Computed values

crystal	functional	remark	nearest-neighbour Hf_ads–Si_surf distance [Å]	shortest adsorbate-surface Hf-Hf bond length [Å]	nearest-neighbour C_ads–Si_surf distance [Å]	nearest-neighbour C_ads–Hf_surf distance [Å]	nearest-neighbour Cl_ads–Hf_surf distance [Å]	longest hafnium-carbon bond length in the adsorbate [Å]
Hf(cyclo[CCHCHCHCH])CpCl2 adsorbed on Si-terminated HfSi(210) (axes b < c < a)	rev-vdW-DF2	an adsorbate's ring lies on the surface, and has nearly left its metal	2.78	3.48	2.03	2.40	2.57	2.50